Relaxed structures from a DFT study of H on N's site at the threading mixed (a+c) dislocation in AlN (P63mc)

They can include metastable forms and reference structures, such as a clean host or a free molecule. Learned potentials proposed many of the starting structures, and made any amorphous part.

The defect in the dipole's cell (Al336HN335, charge -2), relaxed in r2SCAN:
672
Lattice="18.421 -18.8895 1.8583 18.7425 18.8895 -2.6399 0 0 9.9566" pbc="T T T"
N 21.31 8.986 -1.512
N 22.899 11.652 -1.52
Al 27.483 7.23 -1.378
N 19.833 11.709 -1.395
N 16.7 11.783 -1.444
Al 25.935 9.846 -1.246
Al 13.477 9.99 -1.201
N 18.54 14.442 -1.189
N 21.595 14.378 -1.242
Al 24.439 7.194 -1.065
N 15.422 14.593 -1.099
Al 26.081 4.55 -1.034
Al 15.101 7.234 -1.018
Al 22.874 9.867 -0.98
Al 24.464 12.516 -0.993
Al 18.251 7.235 -0.888
Al 21.366 7.204 -0.904
Al 19.78 9.908 -0.876
Al 16.639 9.961 -0.945
Al 15.142 12.752 -0.901
N 20.434 17.113 -0.925
N 17.376 17.211 -0.88
Al 27.928 1.969 -0.818
Al 16.829 4.534 -0.808
Al 19.956 4.528 -0.776
Al 23.042 4.513 -0.845
Al 18.298 12.632 -0.755
Al 21.409 12.574 -0.792
Al 31.393 1.151 -0.663
Al 24.849 1.833 -0.696
Al 34.493 1.028 -0.611
Al 18.673 1.831 -0.591
Al 21.762 1.821 -0.62
Al 26.633 -0.837 -0.452
Al 29.58 -0.629 -0.517
Al 20.116 15.298 -0.524
Al 17.056 15.387 -0.497
N 31.92 4.716 -0.225
Al 18.955 18.036 -0.207
Al 28.481 -3.54 -0.093
Al 9.443 0.457 -0.065
Al 33.416 3.699 -0.06
N 7.09 4.404 -0.019
Al 6.559 0.779 0.07
Al 3.502 0.871 0.09
Al 13.171 -3.678 0.246
Al 30.264 -6.132 0.349
N 8.817 7.071 0.27
Al 5.427 3.534 0.396
N 28.998 4.63 0.381
N 10.364 9.858 0.381
N 10.372 4.264 0.466
N 27.446 7.236 0.504
Al 8.619 3.432 0.598
N 11.959 7.111 0.619
N 25.9 9.871 0.64
Al 11.761 -6.377 0.729
N 8.724 -4.675 0.656
Al 30.588 3.842 0.749
Al 7.181 6.195 0.685
N 13.509 9.957 0.715
N 7.173 -7.285 0.816
N 26.067 4.539 0.847
N 24.421 7.199 0.822
N 13.674 4.418 0.95
Al 29.028 6.38 0.937
N 15.12 7.208 0.896
N 22.856 9.882 0.913
N 24.42 12.555 0.895
Al 10.249 -9.028 1.002
Al 10.275 -3.882 1.022
N 23.049 4.502 1.049
Al 10.359 6.124 1.015
N 18.266 7.22 1.018
N 21.368 7.201 0.993
N 16.661 9.94 0.966
N 19.781 9.909 1.025
N 15.168 12.711 1.011
N 27.938 1.924 1.072
N 16.85 4.508 1.1
N 19.972 4.512 1.126
Al 11.927 8.982 1.138
Al 27.473 8.99 1.07
N 21.386 12.597 1.107
Al 8.742 -6.424 1.227
N 5.84 -4.583 1.195
N 32.766 -1.48 1.168
N 31.397 1.391 1.224
N 24.864 1.811 1.203
N 18.298 12.636 1.155
N 29.576 -0.602 1.346
N 34.527 1.114 1.29
N 12.498 1.618 1.325
N 15.599 1.773 1.306
N 18.692 1.811 1.312
N 21.78 1.804 1.281
Al 25.991 6.324 1.328
Al 13.496 11.825 1.272
N 26.648 -0.86 1.445
Al 27.651 3.716 1.4
Al 13.552 6.273 1.396
Al 24.411 8.972 1.392
Al 15.061 9.051 1.44
N 20.103 15.336 1.376
N 17.119 15.422 1.394
N 7.808 -1.974 1.516
N 20.501 -0.901 1.51
N 23.578 -0.904 1.476
Al 12.156 3.45 1.53
N 4.754 -1.836 1.635
N 11.318 -1.329 1.639
N 14.342 -0.987 1.636
N 17.422 -0.908 1.559
Al 24.626 3.62 1.637
Al 16.706 6.334 1.588
Al 19.834 6.321 1.635
Al 22.931 6.3 1.552
Al 18.211 9.029 1.589
Al 21.329 8.991 1.57
Al 22.915 11.645 1.568
Al 16.681 11.741 1.624
N 22.322 -14.392 1.72
N 19.213 -14.329 1.748
N 19.211 -3.605 1.738
N 22.287 -3.617 1.693
N 25.376 -3.605 1.717
Al 32.364 -3.287 1.67
Al 34.366 -0.703 1.726
Al 15.317 3.597 1.707
Al 21.549 3.613 1.744
Al 19.829 11.692 1.681
N 18.936 18.084 1.69
Al 7.395 -3.754 1.753
N 28.482 -3.529 1.81
Al 31.343 -0.52 1.827
N 9.417 0.488 1.797
Al 26.473 0.972 1.837
Al 18.446 3.626 1.767
N 33.398 3.795 1.812
Al 21.589 14.355 1.846
Al 15.55 14.491 1.825
N 16.156 -14.262 1.917
N 24.063 -11.752 1.914
N 20.923 -11.688 1.874
N 22.523 -9.029 1.911
N 20.907 -6.316 1.853
N 24.014 -6.335 1.858
N 16.156 -3.625 1.864
Al 23.366 0.913 1.91
Al 29.541 1.294 1.873
Al 18.55 14.409 1.907
Al 18.844 -17.959 1.989
N 17.83 -11.639 1.991
N 25.659 -9.059 2.004
N 19.414 -8.989 1.957
N 17.824 -6.299 1.959
N 27.141 -6.309 1.972
Al 4.418 -3.645 2.014
N 6.57 0.818 1.96
Al 14.123 0.845 2.007
N 3.527 0.903 1.989
Al 17.189 0.909 1.981
Al 20.273 0.913 1.957
N 16.336 -8.968 2.145
N 13.146 -3.753 2.112
Al 22.078 -1.8 2.149
Al 25.169 -1.778 2.132
Al 28.272 -1.691 2.111
Al 33.037 2.016 2.062
Al 20.729 -15.294 2.235
N 14.767 -6.335 2.196
Al 18.999 -1.794 2.193
Al 11.175 0.528 2.18
Al 20.413 17.085 2.157
Al 17.369 17.167 2.216
Al 17.666 -15.243 2.326
N 14.775 -11.587 2.277
N 30.291 -6.239 2.284
Al 23.867 -4.512 2.342
Al 15.935 -1.815 2.281
Al 9.489 -1.481 2.345
Al 6.359 -1.017 2.301
N 5.452 3.57 2.303
Al 22.461 -12.624 2.424
Al 17.719 -4.499 2.448
Al 20.776 -4.507 2.352
Al 26.992 -4.466 2.411
Al 12.894 -1.964 2.403
Al 3.271 -0.919 2.373
Al 19.365 -12.578 2.466
Al 20.964 -9.907 2.505
Al 24.078 -9.946 2.526
N 13.261 -8.969 2.473
Al 19.382 -7.199 2.517
Al 22.471 -7.222 2.461
Al 25.596 -7.224 2.523
Al 30.217 -4.32 2.547
N 8.637 3.439 2.491
N 30.448 3.689 2.53
Al 17.887 -9.877 2.63
N 11.711 -6.343 2.607
N 7.206 6.213 2.593
Al 16.31 -12.534 2.67
N 11.725 -11.599 2.703
Al 27.217 -9.975 2.698
Al 16.333 -7.197 2.702
Al 28.734 -7.172 2.728
Al 14.708 -4.548 2.662
Al 8.196 1.598 2.657
Al 5.118 1.743 2.675
Al 2.04 1.811 2.693
N 10.15 -3.661 2.791
N 28.969 6.329 2.818
Al 14.836 -9.847 2.905
N 10.201 -9.001 2.883
Al 31.967 4.611 2.86
N 10.411 6.12 2.938
Al 13.29 -7.21 3.03
Al 7.092 4.37 3.045
N 27.426 8.961 2.953
Al 13.306 -12.469 3.088
N 8.69 -6.367 3.106
Al 11.704 -4.558 3.121
N 11.96 8.956 3.056
N 25.935 6.291 3.215
N 13.534 11.79 3.189
Al 11.784 -9.863 3.295
N 27.547 3.641 3.271
N 13.581 6.25 3.307
Al 8.791 7.074 3.332
N 24.373 8.955 3.282
N 12.139 3.454 3.422
N 22.89 6.277 3.448
N 15.086 9.034 3.353
Al 10.347 9.886 3.441
Al 10.261 -7.258 3.475
N 32.694 -3.125 3.527
N 24.558 3.581 3.531
Al 10.41 4.298 3.549
Al 29.141 4.562 3.512
N 16.706 6.314 3.495
N 19.812 6.302 3.537
N 18.215 9.023 3.495
N 21.312 8.985 3.467
N 16.708 11.75 3.538
N 22.898 11.653 3.459
N 7.3 -3.667 3.618
N 34.41 -0.602 3.601
N 15.297 3.571 3.614
N 21.501 3.582 3.644
Al 27.5 7.205 3.599
N 19.833 11.708 3.582
N 31.383 -0.461 3.684
N 26.406 0.925 3.743
N 29.471 1.223 3.74
N 18.413 3.598 3.671
Al 11.94 7.136 3.679
Al 25.941 9.838 3.733
N 21.579 14.379 3.741
N 15.359 14.456 3.715
Al 8.846 -4.634 3.774
N 23.31 0.875 3.812
Al 13.48 9.973 3.779
N 18.493 14.439 3.808
N 18.873 -17.92 3.893
Al 7.223 -7.271 3.914
N 4.364 -3.598 3.905
N 14.097 0.807 3.902
N 17.153 0.874 3.881
N 20.227 0.879 3.858
N 33.041 2.082 3.935
Al 26.092 4.55 3.946
Al 24.444 7.192 3.914
N 22.039 -1.833 4.05
N 25.14 -1.814 4.034
N 28.267 -1.724 4.015
Al 13.65 4.467 4.011
Al 15.102 7.228 3.962
Al 16.644 9.941 4.047
Al 22.876 9.867 3.999
Al 24.464 12.513 3.986
N 20.751 -15.262 4.137
N 18.958 -1.828 4.092
Al 32.847 -1.406 4.129
N 11.157 0.556 4.055
Al 23.045 4.513 4.134
Al 18.254 7.23 4.093
Al 21.368 7.204 4.075
Al 19.781 9.906 4.104
Al 15.134 12.677 4.1
N 20.415 17.11 4.057
N 17.322 17.183 4.114
N 17.679 -15.195 4.219
N 20.744 -4.53 4.25
N 23.852 -4.536 4.245
N 15.894 -1.855 4.176
N 9.434 -1.375 4.245
N 6.309 -0.961 4.203
Al 27.887 1.978 4.199
Al 16.829 4.532 4.171
Al 19.957 4.527 4.203
Al 18.294 12.62 4.229
Al 21.407 12.573 4.19
N 22.471 -12.6 4.325
Al 5.856 -4.606 4.294
N 17.674 -4.529 4.34
N 27.01 -4.492 4.32
N 12.876 -2.021 4.282
N 3.232 -0.869 4.272
Al 31.345 1.343 4.268
Al 24.842 1.832 4.282
N 19.365 -12.552 4.361
N 20.954 -9.898 4.403
N 24.082 -9.942 4.432
N 19.352 -7.208 4.411
N 22.455 -7.23 4.363
N 25.595 -7.239 4.437
Al 29.649 -0.565 4.415
Al 34.526 1.077 4.411
Al 12.5 1.688 4.396
Al 15.584 1.806 4.381
Al 18.673 1.83 4.388
Al 21.762 1.82 4.358
N 17.864 -9.867 4.521
N 14.644 -4.584 4.545
Al 26.661 -0.833 4.515
N 8.149 1.662 4.548
Al 20.085 15.296 4.46
Al 16.932 15.352 4.486
Al 17.385 -17 4.62
N 16.296 -12.501 4.554
N 27.237 -9.985 4.613
N 16.286 -7.21 4.59
N 28.753 -7.191 4.646
N 30.284 -4.351 4.589
Al 7.754 -2.047 4.617
Al 17.41 -0.884 4.637
Al 20.489 -0.884 4.587
Al 23.574 -0.886 4.553
N 5.084 1.79 4.573
N 2.009 1.857 4.592
Al 4.723 -1.868 4.715
Al 11.288 -1.209 4.736
Al 14.331 -0.944 4.712
N 31.857 4.687 4.723
Al 19.247 -14.361 4.834
Al 22.341 -14.419 4.796
N 14.793 -9.854 4.79
Al 19.205 -3.59 4.818
Al 22.284 -3.601 4.768
Al 25.396 -3.586 4.78
Al 18.915 18.024 4.766
N 13.23 -7.238 4.913
Al 20.905 -6.305 4.931
Al 24.008 -6.319 4.932
Al 16.157 -3.601 4.95
Al 28.574 -3.516 4.859
Al 9.445 0.457 4.913
Al 33.398 3.736 4.924
Al 16.209 -14.301 5.011
N 13.254 -12.488 4.959
Al 24.059 -11.758 4.985
Al 20.936 -11.699 4.954
Al 19.425 -8.988 5.039
Al 22.521 -9.024 4.986
Al 17.831 -6.29 5.044
N 11.617 -4.638 4.989
Al 6.562 0.779 5.049
N 7.091 4.405 4.96
Al 17.862 -11.655 5.077
Al 25.645 -9.047 5.072
Al 27.136 -6.28 5.05
Al 3.509 0.872 5.071
N 11.735 -9.887 5.177
Al 16.359 -8.973 5.236
Al 13.171 -3.68 5.225
N 8.819 7.074 5.248
Al 14.787 -6.32 5.292
Al 30.297 -6.184 5.295
Al 32.073 -3.536 5.257
Al 14.82 -11.625 5.378
N 10.202 -7.29 5.354
Al 5.428 3.535 5.375
N 10.372 4.265 5.445
N 29.049 4.552 5.374
N 10.368 9.865 5.351
N 27.456 7.214 5.475
Al 13.301 -8.991 5.568
N 8.722 -4.678 5.635
Al 8.62 3.433 5.577
N 11.959 7.115 5.597
N 25.904 9.863 5.617
Al 11.761 -6.38 5.708
Al 7.182 6.196 5.663
N 13.504 9.971 5.7
Al 11.787 -11.641 5.811
N 7.174 -7.29 5.795
N 26.088 4.521 5.829
N 24.428 7.192 5.802
Al 30.625 3.683 5.859
N 13.674 4.42 5.928
Al 29.038 6.328 5.899
N 15.12 7.214 5.876
N 22.857 9.88 5.891
N 24.419 12.552 5.873
Al 10.253 -9.036 5.983
Al 10.273 -3.886 6.002
N 32.708 -1.639 5.983
N 23.054 4.5 6.028
Al 10.359 6.126 5.994
N 18.264 7.228 5.998
N 21.369 7.202 5.971
Al 27.477 8.973 6.043
N 19.779 9.913 6.003
N 16.651 9.965 5.954
N 15.114 12.765 6.011
N 31.227 1.823 6.056
N 27.954 1.868 6.095
N 16.85 4.511 6.079
N 19.973 4.515 6.104
Al 11.927 8.985 6.12
N 18.287 12.64 6.13
N 21.38 12.596 6.086
Al 8.743 -6.428 6.206
N 5.835 -4.584 6.175
N 24.863 1.806 6.182
N 29.654 -0.692 6.313
N 34.45 1.076 6.306
N 12.498 1.619 6.304
N 15.599 1.774 6.285
N 18.692 1.812 6.29
N 21.78 1.804 6.259
Al 26.001 6.311 6.305
Al 13.485 11.848 6.282
N 26.645 -0.867 6.413
Al 27.676 3.678 6.388
Al 13.552 6.276 6.374
Al 24.413 8.968 6.37
Al 15.058 9.062 6.421
N 20.066 15.335 6.354
N 17.004 15.411 6.386
N 17.371 -16.94 6.521
N 7.805 -1.975 6.495
N 17.422 -0.908 6.537
N 20.501 -0.9 6.487
N 23.577 -0.904 6.452
Al 12.156 3.451 6.508
Al 22.933 6.299 6.53
Al 21.327 8.993 6.548
Al 22.912 11.646 6.547
N 4.746 -1.837 6.615
N 11.318 -1.328 6.619
N 14.342 -0.986 6.614
Al 24.632 3.616 6.614
Al 16.705 6.338 6.567
Al 19.833 6.324 6.613
Al 18.203 9.044 6.568
Al 16.646 11.803 6.605
N 22.324 -14.39 6.699
N 19.217 -14.322 6.729
Al 7.392 -3.755 6.732
N 19.212 -3.605 6.715
N 22.288 -3.616 6.669
N 25.377 -3.607 6.682
Al 34.243 -0.781 6.704
Al 15.317 3.598 6.685
Al 18.446 3.628 6.745
Al 21.551 3.614 6.722
Al 19.818 11.699 6.661
N 18.91 18.081 6.661
N 20.907 -6.316 6.831
N 24.016 -6.335 6.837
N 16.156 -3.625 6.842
N 28.466 -3.54 6.753
N 9.415 0.487 6.775
Al 26.467 0.96 6.824
Al 29.613 1.176 6.83
N 33.379 3.825 6.805
Al 21.567 14.358 6.82
N 16.155 -14.249 6.898
N 24.064 -11.751 6.893
N 20.924 -11.685 6.853
N 19.413 -8.988 6.935
N 22.524 -9.028 6.889
N 17.823 -6.3 6.937
N 6.567 0.817 6.939
Al 20.272 0.914 6.935
Al 23.364 0.913 6.889
Al 18.483 14.416 6.866
Al 15.257 14.772 6.92
Al 18.857 -17.955 6.974
N 17.829 -11.635 6.968
N 25.66 -9.058 6.981
N 27.145 -6.307 6.96
Al 4.408 -3.646 6.995
H 31.142 -3.322 6.955
Al 31.242 -1.297 6.983
Al 14.122 0.846 6.985
N 3.518 0.9 6.969
Al 17.189 0.91 6.959
Al 32.935 2.046 7.008
N 16.332 -8.971 7.124
N 13.145 -3.754 7.091
Al 22.076 -1.8 7.126
Al 25.159 -1.781 7.106
Al 28.231 -1.701 7.075
Al 20.394 17.085 7.128
Al 20.732 -15.291 7.215
N 14.765 -6.336 7.175
N 30.315 -6.236 7.192
Al 18.999 -1.794 7.171
Al 11.174 0.528 7.159
Al 17.335 17.169 7.169
Al 17.668 -15.228 7.311
N 14.763 -11.596 7.26
Al 20.775 -4.506 7.329
Al 23.863 -4.511 7.318
Al 15.935 -1.815 7.259
Al 9.488 -1.482 7.323
Al 6.354 -1.019 7.279
N 5.449 3.568 7.282
Al 19.366 -12.573 7.445
Al 22.461 -12.622 7.402
Al 22.471 -7.221 7.44
Al 17.719 -4.5 7.426
Al 26.961 -4.465 7.398
Al 12.894 -1.964 7.381
Al 3.258 -0.922 7.352
Al 20.964 -9.905 7.483
Al 24.079 -9.946 7.505
N 13.256 -8.972 7.451
Al 19.382 -7.199 7.495
Al 25.596 -7.227 7.508
N 8.636 3.437 7.469
Al 17.887 -9.875 7.608
N 11.709 -6.344 7.586
Al 14.708 -4.548 7.64
Al 29.972 -4.429 7.629
Al 8.194 1.596 7.635
N 30.431 3.826 7.645
N 7.205 6.209 7.571
Al 16.309 -12.526 7.651
N 11.718 -11.605 7.686
Al 27.219 -9.972 7.676
Al 16.331 -7.198 7.68
Al 28.746 -7.173 7.717
Al 5.112 1.74 7.652
Al 2.023 1.805 7.67
N 10.148 -3.662 7.769
N 28.94 6.38 7.781
Al 14.83 -9.852 7.882
N 10.2 -9.005 7.862
Al 31.968 4.679 7.869
N 10.412 6.119 7.917
N 27.417 8.976 7.929
Al 13.287 -7.213 8.008
Al 7.09 4.368 8.023
N 11.961 8.955 8.037
Al 13.285 -12.502 8.056
N 8.689 -6.369 8.084
Al 11.703 -4.558 8.1
N 25.932 6.293 8.195
N 13.517 11.825 8.198
Al 11.78 -9.87 8.277
N 27.539 3.638 8.254
N 13.582 6.251 8.285
Al 8.789 7.069 8.31
N 15.083 9.044 8.331
N 24.371 8.956 8.26
N 12.14 3.455 8.4
N 22.887 6.276 8.425
Al 10.342 9.875 8.424
Al 10.259 -7.261 8.453
N 24.554 3.578 8.507
Al 10.411 4.297 8.528
Al 29.076 4.643 8.483
N 16.704 6.317 8.473
N 19.81 6.304 8.514
N 18.211 9.032 8.472
N 7.295 -3.668 8.597
N 34.297 -0.687 8.592
N 15.297 3.572 8.592
N 18.412 3.6 8.649
N 21.499 3.583 8.622
N 31.339 -0.72 8.718
N 26.418 0.92 8.724
N 29.542 1.167 8.723
Al 11.942 7.136 8.658
Al 8.843 -4.634 8.752
N 20.226 0.88 8.836
N 23.312 0.876 8.791
N 18.848 -17.929 8.873
Al 7.223 -7.276 8.891
N 4.352 -3.6 8.884
N 14.097 0.808 8.88
N 17.153 0.875 8.859
N 32.983 2.032 8.898
N 22.03 -1.832 9.027
N 25.116 -1.814 9.009
N 28.205 -1.747 8.975
N 11.156 0.557 9.033
Al 13.65 4.468 8.989
N 20.744 -15.266 9.116
N 18.954 -1.827 9.07
N 17.665 -15.206 9.201
N 20.734 -4.531 9.227
N 23.823 -4.537 9.221
N 15.893 -1.854 9.154
N 9.432 -1.375 9.223
N 6.304 -0.963 9.181
N 3.22 -0.872 9.25
N 19.363 -12.556 9.34
N 22.47 -12.603 9.304
N 22.451 -7.233 9.342
Al 5.849 -4.606 9.271
N 17.671 -4.527 9.318
N 26.916 -4.494 9.301
N 12.876 -2.019 9.259
Al 32.81 -1.698 9.253
N 20.953 -9.9 9.382
N 24.08 -9.946 9.411
N 19.352 -7.208 9.39
N 25.586 -7.248 9.415
N 29.933 -4.517 9.42
Al 12.499 1.689 9.373
Al 15.584 1.807 9.359
N 16.298 -12.495 9.535
N 17.865 -9.865 9.499
N 14.644 -4.582 9.523
Al 23.561 -0.883 9.533
N 8.146 1.661 9.526
Al 17.345 -17.018 9.596
N 27.233 -9.996 9.59
N 16.287 -7.206 9.567
N 28.743 -7.23 9.627
Al 7.752 -2.047 9.594
Al 17.408 -0.883 9.616
Al 20.484 -0.882 9.566
N 5.079 1.789 9.551
N 1.999 1.853 9.568
Al 22.27 -3.6 9.748
Al 4.715 -1.868 9.691
Al 11.287 -1.209 9.713
Al 14.33 -0.943 9.69
Al 19.239 -14.367 9.811
Al 22.337 -14.422 9.773
N 14.797 -9.839 9.766
Al 19.201 -3.588 9.797
Al 25.351 -3.584 9.77
N 13.257 -12.449 9.934
Al 20.935 -11.702 9.932
N 13.231 -7.232 9.891
Al 20.903 -6.305 9.909
Al 24.004 -6.32 9.909
Al 16.156 -3.599 9.928
Al 16.205 -14.296 9.99
Al 24.058 -11.761 9.963
Al 25.645 -9.052 10.05
Al 19.426 -8.988 10.017
Al 22.52 -9.026 9.964
Al 17.831 -6.288 10.022
Al 27.134 -6.283 10.016
N 11.617 -4.635 9.967
Al 17.864 -11.653 10.057
N 11.733 -9.871 10.157
Al 16.363 -8.967 10.213
Al 14.826 -11.606 10.349
N 10.201 -7.283 10.332
Al 14.788 -6.317 10.269
Al 13.303 -8.984 10.546
Al 11.776 -11.625 10.778
N 17.345 -16.962 11.488
